Simulation summary

r2SCAN+D3(BJ)-ATM gives a neutral Nb-site vacancy (v$_{Nb}$) in TiNbV (P4/nmm) (24-atom cell, from the pure elements) an E$_f$ of 2.2 eV.